First-principles data

alpha-quartz SiO2 (P3221), P on Si's site next to a vacancy of O, net spin 0 μB at charge +1 and 1 μB at charge 0, in a metastable form at charge 0
functional: r²SCAN
remark: one vibration describes it poorly; such values missed their lab check
Huang–Rhys factor S for relaxation in charge state +1 from the geometry of charge state 0: 82
effective mode energy in charge state +1, one-dimensional +1/0 configuration coordinate: 22 meV
effective mode energy in charge state 0, one-dimensional +1/0 configuration coordinate: 23 meV
spectral width of the emission at T = 0 K (h⁺ capture, initial q = 0): 0.62 eV

Si-F bond cleavage in Si(SiH₃)₃-F (cluster model of halogen-etched Si) by aqueous OH⁻, microsolvated by 3 extra waters, 1 mol/L etchant, associative route
functional: B3LYP-D4/C-PCM
remark: this method missed its lab check; rough, as its top isn't a saddle
Gibbs free energy increase at 25 °C between the two points that define the ωB97M-V barrier: 27.9 kJ mol⁻¹

gas-phase silylation Ta((CH3)3CN)(N(CH3)2)3 + Si2H6 → Ta((CH3)3CN)(N(CH3)2)2(SiH3) + SiH3N(CH3)2
functional: transition-state theory with Eckart tunneling on ωB97M-V//ωB97X-D3(BJ)
remark: not checked against measurements
log10 of the high-pressure-limit rate constant (cm³ molecule⁻¹ s⁻¹) at 100 °C: -24.4
log10 of the high-pressure-limit rate constant (cm³ molecule⁻¹ s⁻¹) at 200 °C: -22.6
log10 of the high-pressure-limit rate constant (cm³ molecule⁻¹ s⁻¹) at 300 °C: -21.5
log10 of the high-pressure-limit rate constant (cm³ molecule⁻¹ s⁻¹) at 400 °C: -20.6

Hf₀.₅Zr₀.₅O₂ (polar orthorhombic Pca2₁) doped with Y on 12.5% of the cation sublattice and charge-balanced by vacancies on 3.12% of O sites, mechanically free, single Hf₁₄Zr₁₄Y₄O₆₂ SQS, monodomain, long axis as 1, polarization as 3, sign of P taken from the fluorite reference
functional: GGA-PBEsol
remark: not checked against measurements
stiffness tensor element c11: 320 GPa
stiffness tensor element c22: 368 GPa
stiffness tensor element c33: 372 GPa
stiffness tensor element c23: 130 GPa
stiffness tensor element c13: 113 GPa
stiffness tensor element c12: 141 GPa

gas-phase abstraction Hf(N(CH3)2)4 + H → Hf(CH3NCH2)(N(CH3)2)3 + H2
functional: ωB97X-D3(BJ)
reaction entropy ΔS_r (298 K, 1 bar): 32.6 J/(mol K)
ΔZPE of reaction: -9.5 kJ mol⁻¹

ZrO₂ with the monoclinic P21/c structure, Ca acceptors on 6.25% of the cation sublattice, O-site vacancies (3.12%) providing charge compensation, 0 GPa, Zr₃₀Ca₂O₆₂ quasirandom supercell, single configuration
functional: HSE
remark: not checked against measurements
shortest pseudocubic lattice parameter: 5.173 angstrom
length of the middle pseudocubic axis: 5.185 angstrom
largest pseudocubic lattice parameter: 5.340 angstrom

decomposition of surface-bound CH₃C(O)CC(CH₃)O to CH₃C(C)O* and CH₃CO* on Ru/Si-terminated CsCl-type RuSi (110)
functional: r²SCAN+rVV10//rev-vdW-DF2
remark: not checked against measurements
surface reaction energy ΔE, each adsorbate in its own cell: 0.52 eV

bare Ru(0001), As atom (bonded to 3 Ru of the surface) of reacted AsH3 (split into As (on Ru) and 3 × H (on Ru)), coverage 0.99 per nm²
functional: r²SCAN ΔSCF on r²SCAN+rVV10 geometries
remark: its lab check passed, but had no case like this; its calibration, in a metal, may not carry over; other products may be lower
As 3d5/2 BE (vs. E_F, one-point calibration to experiment): 40.18 eV

bare W(110), inhibitor layer of tris(dimethylamino)(methyl)silane (bound by SiMe(NMe2)3 → SiC5H15N2* + C2H6N*), 1.48 nm² cell
functional: r²SCAN+rVV10
remark: this method missed its lab check on layers' densities and losses
saturation coverage, until sites run out or further molecules gain over 1.7 eV less than the first: 1.3 molecules per nm²

clean (001) surface of C54-TiSi₂, tetrakis(dimethylamido)hafnium adsorbed on a full inhibitor layer of (dimethylamino)trimethylsilane (bound by SiMe3(NMe2) → SiC3H9* + C2H6N*; 1.3 per nm²), less one molecule per cell,, 1.57 nm² periodic slab, gas held at 10 Pa
functional: transition-state theory on r²SCAN+rVV10
remark: not checked against measurements; the inhibitors move aside, over an unknown barrier; the slab has a lower form; with estimated vibrations
log10 of the fractional coverage of physisorbed or chemisorbed intact molecules in equilibrium with the gas at 250 °C, not counting reactions: 0.0

3C-SiC (F-43m) with P on 3.12% of the C sites (1.5×10²¹ cm⁻³), periodic array of neutral dopants, at the undoped r2SCAN lattice, no spin-orbit coupling
functional: HSE06 on r²SCAN geometries
remark: not checked against measurements
E_F − E_CBM of the pure host at equal electron concentration with a homogeneous compensating background charge: 0.668 eV

monoclinic ZrO2 (P21/c), interstitial H next to interstitial O, charge +1, at a 3-fold site of O, C1 symmetry, atom: the defect's O, with 1 O and 2 Zr as neighbours
functional: r²SCAN
maximum eigenvalue of the atom's 3×3 on-site Hessian block (all other atoms frozen): 25.9 eV/Å²
on-site force constant along the intermediate principal axis (all other atoms fixed): 10.6 eV/Å²
on-site force constant along the softest direction (all other atoms fixed): 3.31 eV/Å²

F_O in a-InGaZnO₄, O site, bond lengths before defect formation: 1.82 Å to Ga, 2.01 Å to Zn, 2.11 Å to In, ε_F at CBM, vs. ½F₂ and ½O₂
functional: HSE
remark: a learned potential made the glass; not checked against measurements; one site in one model
energy of formation for charge state +1: -0.59 eV

Ir(111)-(2×2)-O (θ = 1/4, fcc sites), Cl atom (bonded to 2 Ir of the surface) of reacted Cl2 (split into 2 × Cl (on Ir)), 0.98 nm⁻² coverage
functional: RPBE ΔSCF on r²SCAN+rVV10 geometries
remark: other products may be lower
Cl 2p3/2 BE (vs. E_F, one-point calibration to experiment): 198.07 eV

silicon (001) (clean, 2x1 reconstruction), band of the rock of SiH2 bonded to Cl and Si (mixed with the motion of the slab's own bonds; one mode per cell) at the reacting site after the step SiH3Cl(g) → SiH2Cl* + H* (at the two atoms of one dimer (bare Si and bare Si)), simulation cell of 2.4 nm²
functional: rev-vdW-DF2
remark: the product may have lower forms
wave number (harmonic): 473 1/cm

regular Si-Si bond with added H and OH near the interface of SiO2 on Si(001) (model 2), 1.9 angstroms inside the silicon from interface 1
functional: HSE
remark: one site in one model; a lower structure may be missing; not checked against measurements
passivation reaction energy (negative if exothermic) exchanging atoms with H2 molecules and O2 molecules (Fermi level at mid-gap of Si): -3.21 eV
passivation reaction energy (negative if exothermic) from H2O (Fermi level at mid-gap of Si): -0.6 eV

one Ni atom on free-standing monolayer 1H-MoS2 with one S vacancy in the upper face, at 2% biaxial tension
functional: rev-vdW-DF2 on r²SCAN+rVV10 geometries
remark: the same calculation in r2SCAN+rVV10 missed its lab check
adsorption energy at the most stable site, relative to the isolated atom (positive = bound): 4.52 eV
E_TS (through-sheet penetration, free atom = 0): -1.32 eV
relative energy of the deepest site (zero: adatom on pristine sheet): -1.02 eV
energy at the through-sheet saddle point with respect to an adatom on the defect-free sheet: 2.18 eV

cubic BAs (No. 216), Cuᵢ center, defects of charge +1 at 1 × 10²⁰ cm⁻³, no scattering by free electrons or holes
functional: r²SCAN + T-matrix and Boltzmann transport
remark: this method missed its lab check on dopants that give free carriers
average rate of phonon scattering by defects at 1.5 THz: 0.44 ns⁻¹
average rate of phonon scattering by defects at 2 THz: 2.4 ns⁻¹
average rate of phonon scattering by defects at 3 THz: 190 ns⁻¹
average rate of phonon scattering by defects at 4 THz: 50 ns⁻¹
average rate of phonon scattering by defects at 6 THz: 50 ns⁻¹
average rate of phonon scattering by defects at 8 THz: 35 ns⁻¹

wurtzite Al₀.₆₇Sc₀.₃₃N(0001) capacitor with short-circuited Al(111) electrodes, 8 cation planes thick, ordered alloy with zigzag chains of the rarer cation, fcc Al strained to fit the film, abrupt single-domain model, with 1/3 O added for each outermost cation at its top interface, polarized toward the top interface
functional: TASK on r²SCAN+rVV10 geometries
remark: the same calculation in HSE06 missed its lab check; an electrode reconstructed
n-type Schottky barrier with polarisation pointing away from the interface: 1.23 eV
electron barrier height for polarization directed toward the interface: 1.07 eV
E_F − E_V at the interface that the polarisation points away from: 2.71 eV
hole Schottky barrier height with polarization pointing toward the interface: 2.86 eV

threefold-coordinated Ga atom with one dangling bond and three N neighbours, near the interface between SiO₂ and the polar faces of GaN, 0.7 Å into the GaN from interface 1, the Ga face, (0001), of GaN against SiO2, total charge 0, reaction: among the atoms of Ga• + HCl, a step that breaks O-H and forms Ga-Cl
functional: r²SCAN
remark: one path at one site in one model; a more direct path may be much lower; a doubtful saddle; no saddle lies above both ends; the products have a lower arrangement; not checked against measurements
activation energy of the reverse reaction: 0.00 eV

rs-Al₀.₆₇Sc₀.₃₃N doped with 6.25 cat.% Be and compensated by V_N on 2.08% of the N sites, 0 GPa, Al₂₉Sc₁₆Be₃N₄₇ quasirandom supercell, single configuration
functional: r²SCAN+rVV10
remark: not checked against measurements
a: 4.215 angstrom

interface of fcc Cu(111) with overlying ThSi₂-type LaSi₂(100), listed bottom to top, common cell with 22:2 surface unit cells, peak strain 2.5%, successive crystals' close-packed directions rotated 12°
functional: LAK + Landauer transport
remark: the same calculation in r2SCAN missed its lab check on sharp joins of pure metals; an idealized interface
ASR (area-specific resistance): 1.50 fΩ m²
electron reflection coefficient R (mean), bottom Cu side incidence: 69.8 %
mean R for electrons entering the interface from the upper LaSi₂: 31.6 %
ballistic Landauer conductance per unit area: 0.3368 ×10¹⁵ S/m²

gaseous Rh(dmae)2⁺, cation of: bis(2-dimethylaminoethoxo)rhodium
functional: ωB97M-V//ωB97X-D3(BJ)
ground state multiplicity M: 1

N on O's site in amorphous In-Ga oxide (In:Ga = 2:1), at an O site originally bonded to Ga at 1.92 Å, Ga at 1.94 Å, In at 2.06 Å
functional: r²SCAN
remark: a learned potential made the glass; not checked against measurements, and a related check on crystals missed; the RPA puts such levels lower in energy; one site in one model; in a larger cell the conduction band may take its electrons
transition level (1-/1+) below E_c: -0.13 eV

Al(iPr-amd)(CH3) adsorbed on Al-terminated θ-CuAl2(001), iPr-amd: N,N'-diisopropylacetamidinate
functional: rev-vdW-DF2
remark: this method missed its lab check
formation energy w.r.t. Al(s) + CH₄(g) + NH₃(g) + H₂(g): 5.17 eV

bare Pt(111)
functional: r²SCAN on r²SCAN+rVV10 geometries
WF: 5.79 eV

TiN (Fm-3m), Cr on Ti's site at the coherent twin boundary through the cations on (111)
functional: PBEsol on r²SCAN geometries
remark: not checked against measurements; this method finds another magnetic state
ΔE_seg (site adjacent to the fault plane, nearest position, negative = segregation favored): 0.124 eV
E_seg at the most stable site near the fault, negative for binding: -0.012 eV

*NH₃ → *NH₂ + *H on NbSi₂(10-12) (Si-terminated)
functional: optB88-vdW//rev-vdW-DF2
remark: not checked against measurements
surface reaction energy ΔE, each adsorbate in its own cell: -0.82 eV

anatase TiO₂ co-doped with 2 Y substituting for Ti and 2 interstitial H per 8 formula units, lowest-energy configuration in the search, zero-stress geometry, symmetry P1, a ≤ b along the parent anatase axes, single-domain crystal at constant strain, 0 K
functional: r²SCAN+rVV10 with PBEsol's Born charges and ε∞
remark: this method missed its lab check; the anatase cell is partly reconstructed
average static dielectric constant: 36.9
static ε_r (E ∥ a): 55.7
static ε_r along b: 24.7
static dielectric tensor component ε_cc: 30.2

Pd (No. 225), interstitial O diffusion, H₂O and H₂ partial pressures of 1 bar each, dilute-solution approximation, compound formation neglected
functional: RPBE + harmonic transition-state theory on rescaled r²SCAN geometries and vibrations
remark: the same calculation in r2SCAN missed its lab check on diffusivities; run without spin, though r2SCAN would give the crystal moments
log10 P (permeability in atoms/m/s, T = 100 °C): -31.1
log10 P (permeability in atoms/m/s, T = 400 °C): -8.0
log10 P (permeability in atoms/m/s, T = 800 °C): 2.8

a-Ga₂O₃, Ga atom (bonded to 4 O at 1.80 to 1.94 Å), undefected host, quenched structure no. 1
functional: r²SCAN
remark: such values missed their lab check; a learned potential made the glass
quadrupole interaction constant C_Q of the ⁷¹Ga nucleus: -12.4 MHz
quadrupole asymmetry parameter η: 0.71

reaction tmeda* → CH3N(CH2)CH2CH2N(CH3)CH3* + H* on Al/Co-terminated CoAl(110), tmeda: tetramethylethylenediamine
functional: r²SCAN+rVV10//rev-vdW-DF2
remark: not checked against measurements; the slab's lower magnetic state isn't used
surface reaction energy ΔE, each adsorbate in its own cell: -0.71 eV